formula  case  theory  remark  apparent activation energy relative to the gas-phase reactant [eV]
the reaction C2H4* → CH2CH* + H* on Mo(110) precovered with 8.0 O per nm²  1.12 nm² cell  RPBE//rev-vdW-DF2  the layer rearranges into a higher form than its reference, and a lower one may exist; any barrier to entering the layer is left out  0.47
the reaction Ru(C2H5)Cp(CO)2* → Ru(cyclo[CCHCHCHCH])(C2H5)(CO)2* + H* on Ru(0001) precovered with 10.1 O per nm²  1.59 nm² cell  rev-vdW-DF2  this method missed its lab check on clean surfaces' barriers; any barrier to entering the layer is left out  0.01
BH$_{3}$(a) → BH$_{2}$(a) + H(a) on the Rh(111) surface with a preadsorbed chlorine density of 7.0 atoms/nm²  1.01 nm² cell  rev-vdW-DF2  this method missed its lab check on clean surfaces' barriers; any barrier to entering the layer is left out  -1.43